compound, space group, case, functional, result
Sr3Al2Bi4, C2/c, "(100)-oriented surface, terminated by half a layer of Sr, with Bi beneath", r²SCAN+rVV10, γ_surf 0.57 J/m^2
Ni1−xCux (x = 0.254), Fm-3m, statistically disordered mixed crystal, r2SCAN, volume per atom 10.7 Å3/atom